monoclinic zirconia [P2₁/c], O vacancy paired with a Nb-for-Zr substitution (V_O–Nb_Zr), charge -2, spin 1/2, on the O site with 4 Zr at a mean 2.21 Å, about C1 symmetry, nucleus: Zr with 7 O at 2.05 to 2.28 Å, 3.47 Å from the atom with the most spin | r2SCAN on HSE06 geometries (remark: hardly checked against measurements for such a metal; the isotropic part lacks core polarization; in a test radical the isotropic part was over 25% off the all-electron value) | axial hyperfine parameter b of ⁹¹Zr (defined by A∥ = a + 2b) 0.52 MHz
HfZrO4 [Pc], Al on Hf's site next to W on Hf's site, polar orthorhombic phase, Hf and Zr in alternate (001) planes, charge -2, spin 3/2, about C1 symmetry, nucleus: Zr with 7 O at 2.04 to 2.24 Å, 3.39 Å from the atom with the most spin | DD-PBE0 on HSE06 geometries (remark: hardly checked against measurements for such a metal; the isotropic part lacks core polarization) | axial hyperfine parameter b of ⁹¹Zr (defined by A∥ = a + 2b) 0.28 MHz